Computed values

Q: What does r2SCAN give for interstitial C at the coincidence interface of C54 TiSi2(001) with Ru(0001) (one solute atom per 0.79 nm², matched at 1:3 surface cells, rotated by 29.9°, Ru strained by 2% and 1.4%, with a the shortest axis and c the longest) (remark: not checked against measurements; an idealized interface, with no sites tried inside the Ru)?
A: The segregation energy from an interstitial site in bulk TiSi2 (negative if bound) (most stable site) is -0.72 eV.

Task: estimate the r2SCAN result for wurtzite AlN with 33.3% Y on the cation sublattice (stress-free, one quasi-random Al32Y16N48 cell).
Answer: static permittivity perpendicular to c (at fixed strain) 10.40 and static permittivity along c (at fixed strain) 13.89

Task: estimate the rev-vdW-DF2 result for subsurface interstitial N under the Si-terminated hexagonal MoSi2(10-11) surface (1.4 N atoms/nm², most stable site up to 2.15 Å deep) (remark: this method missed its lab check on pure metals).
Answer: absorption energy (N taken from gaseous NH3 minus 3/2 H2, negative if exothermic) 1.35 eV and energy relative to N on the surface 1.03 eV

Q: What does DD-r2SCAN give for a W substitutional on In adjacent to a native O interstitial (W_{In}–Oᵢ) in GaInO₄Zn [#10] (with its cations ordered, in its lowest form at each charge) (remark: not checked against measurements)?
A: The transition level above valence band (+3/+1) is 1.94 eV, the pressure coefficient of the transition level's height above the valence band (+3/+1) is -19 meV/GPa and the pressure coefficient of the transition level's depth below the conduction band (+3/+1) is 42 meV/GPa.

Task: estimate the HISS result for an O vacancy near the interface of HfO2/SiO2 on Si(001) (2.6 Å into the amorphous SiO2 from interface 1, the upper (001) face of Si against SiO2, total charge 0, reaction: among the atoms of Si-Si + HF, a step that breaks F-H and forms Hf-O, O-Hf, Si-H and Si-F) (remark: one path at one site in one model; not checked against measurements).
Answer: energy of the final state relative to the neutral site alone and HF in the gas -3.60 eV

Task: estimate the HISS result for interstitial Cu in monoclinic HfO2 [P21/c] (net spin 1 μB at charge +2 and 0 μB at charge +1).
Answer: mass-weighted displacement ΔQ between the charge states (+2/+1) 8.52 amu^½ Å and largest displacement of an atom between the charge states (+2/+1) 0.93 Å

Task: estimate the r2SCAN with HSE06 band edges result for Ni on Ga's site in alpha-Ga2O3 [R-3c] (in the growth that favours it most, with chemical potentials relative to the elements of -1.69 eV for Ni and -3.53 eV for Ga) (remark: a lower state may be missing; not checked against measurements).
Answer: formation energy with Fermi level at valence band top (charge +3) -0.70 eV

Task: estimate the harmonic transition-state theory on rev-vdW-DF2 result for the reaction Ti(N(CH3)2)2Cl2* + SiI3* → Ti(N(CH3)2)2Cl* + SiClI3* on Si-terminated C54-TiSi2(111) (remark: this method missed its lab check on barriers; a lower path, on which other bonds change too, may exist; further bonds break past the saddle).
Answer: log10 of the forward rate constant in s⁻¹ (200 °C, per site at unit coverages) -4.7, log10 of the forward rate constant in s⁻¹ (300 °C, per site at unit coverages) -1.6, log10 of the forward rate constant in s⁻¹ (400 °C, per site at unit coverages) 0.6 and log10 of the backward rate constant in s⁻¹ (300 °C, per site at unit coverages) 10.2

Q: What does r2SCAN give for an O atom (bonded to 4 In at 2.19 to 2.22 Å) in amorphous In-Zn mixed oxide with a molar In-to-Zn ratio of 2:1 (defect-free, quenched sample 2) (remark: such values missed their lab check; a learned potential made the glass)?
A: The quadrupole coupling C_Q of ¹⁷O is -1.81 MHz and the field-gradient asymmetry η is 0.64.

Q: What does LC-ωPBE-D3(BJ)/SMD//B3LYP-D4 give for the aqueous cleavage of the Si-N bond of Si(NH2)2-NH in the ring Si(NH2)2NH(SiH2NH)2 (a cluster model of silicon nitride) by HF with H3O⁺ (3 further explicit waters, etchant at 1 mol/L, its parts already together, associative path) (remark: this method missed its lab check)?
A: The Gibbs energy of the third intermediate relative to the separated reactants (adduct, 25 °C) is -88.3 kJ/mol, the Gibbs energy of the fourth transition state relative to the separated reactants (2 H transfers, 25 °C) is -67.2 kJ/mol, the Gibbs energy of the fourth intermediate relative to the separated reactants (adduct, 25 °C) is -132.7 kJ/mol, the Gibbs energy of the fifth transition state relative to the separated reactants (Si-N breaks, 25 °C) is -105.0 kJ/mol and the Gibbs energy of the product complex relative to the separated reactants (25 °C) is -176.6 kJ/mol.

Task: estimate the HSE06+D3(BJ)//r2SCAN+rVV10 result for Zn4 cluster adsorbed on clean alpha-Al₂O₃(0001) (lowest form found, unreacted with the surface) (remark: the same calculation in r2SCAN+rVV10 missed its lab check).
Answer: binding energy per atom against free atoms (positive if bound) 0.78 eV and energy to split into adsorbed clusters of 2 and 2 atoms 0.78 eV

Q: What does r2SCAN+rVV10 give for the reaction HF(g) → F(surface) + 1/2 H2(g) on initially clean Al(111) after adsorption of 14.5 F atoms per nm² (0.83 nm² cell) (remark: this method missed its lab check; a rebuilt layer, which a real surface needn't reach)?
A: The mean reaction energy (from zero up to this coverage) is -1.92 eV.